transition-state theory on RPBE with r2SCAN+rVV10's prefactor gives a single Bi adatom at an A step (with a square microfacet) of Al(111) (remark: the same calculation in r2SCAN+rVV10 missed its lab check on barriers; the prefactor is assumed, and may be tenfold off) a push-out rate per path for descending the step at 25 °C of 43000 s⁻¹, a push-out rate per path for descending the step at 100 °C of 1.4e+06 s⁻¹, a push-out rate per path for descending the step at 250 °C of 7.3e+07 s⁻¹ and a push-out rate per path for descending the step at 400 °C of 6.6e+08 s⁻¹.
transition-state theory on PBEsol predicts that a single indium adatom at an A-type step, with its square microfacet, on Pt(111) (remark: the same calculation in r2SCAN+rVV10 missed its lab check on barriers; the prefactor is assumed, and may be tenfold off) has a push-out rate per path for descending the step at 25 °C of 5.3 s⁻¹, a push-out rate per path for descending the step at 100 °C of 1000 s⁻¹, a push-out rate per path for descending the step at 250 °C of 420000 s⁻¹ and a push-out rate per path for descending the step at 400 °C of 1.2e+07 s⁻¹.